Simulation summary

CC(O)CHC(CF$_{2}$)O* fragmentation step giving CHC(CF$_{2}$)O* + CCO* on an Cu(111) slab | rev-vdW-DF2 (remark: a lower path, on which other bonds change too, may exist) | breaking C–C bond length in the transition state 2.06 Å | imaginary frequency of the transition state (magnitude, rigid slab) 371 cm-1 | net Bader charge of the adsorbate at the transition state -1.51 e | zero-point energy contribution to the forward activation barrier -0.08 eV
C$_{2}$H$_{4}$(ads) → 2 CH$_{2}$(ads) on Pt(111) | rev-vdW-DF2 | breaking C–C bond length in the transition state 1.92 Å | imaginary frequency of the transition state (magnitude, rigid slab) 589 cm-1 | net Bader charge of the adsorbate at the transition state -0.06 e | zero-point energy contribution to the forward activation barrier -0.10 eV
the reaction CH3C* → CH3* + C* on Si-terminated IrSi(011) (axes b < a < c) | rev-vdW-DF2 | breaking C–C bond length in the transition state 2.05 Å | imaginary frequency of the transition state (magnitude, rigid slab) 412 cm-1 | net Bader charge of the adsorbate at the transition state -1.44 e | zero-point energy contribution to the forward activation barrier -0.09 eV
the reaction CCHCHCCHC(C)O* → CCHCHCCHCO* + C* on Rh(211) | rev-vdW-DF2 | breaking C–C bond length in the transition state 1.77 Å | imaginary frequency of the transition state (magnitude, rigid slab) 500 cm-1 | net Bader charge of the adsorbate at the transition state -1.35 e | zero-point energy contribution to the forward activation barrier -0.11 eV
ring-opening step cyclo[C(C)CCHCHCH]* -> CCHCHCHCC* on the Ir(211) surface | rev-vdW-DF2 | breaking C–C bond length in the transition state 2.03 Å | imaginary frequency of the transition state (magnitude, rigid slab) 439 cm-1 | net Bader charge of the adsorbate at the transition state -0.79 e | zero-point energy contribution to the forward activation barrier -0.12 eV
CH$_{2}$C(C)O* fragmentation step giving CH$_{2}$* + CCO* on an Ru(10$\bar{1}$1) slab | rev-vdW-DF2 | breaking C–C bond length in the transition state 1.96 Å | imaginary frequency of the transition state (magnitude, rigid slab) 447 cm-1 | net Bader charge of the adsorbate at the transition state -0.98 e | zero-point energy contribution to the forward activation barrier -0.13 eV
C$_{2}$H$_{6}$(ads) → 2 CH$_{3}$(ads) on Ni(111) | rev-vdW-DF2 | breaking C–C bond length in the transition state 1.95 Å | imaginary frequency of the transition state (magnitude, rigid slab) 553 cm-1 | net Bader charge of the adsorbate at the transition state -0.11 e | zero-point energy contribution to the forward activation barrier -0.16 eV
the reaction CHCCCCH* → CHCCC* + CH* on Mo(110) | rev-vdW-DF2 | breaking C–C bond length in the transition state 1.97 Å | imaginary frequency of the transition state (magnitude, rigid slab) 445 cm-1 | net Bader charge of the adsorbate at the transition state -2.69 e | zero-point energy contribution to the forward activation barrier -0.06 eV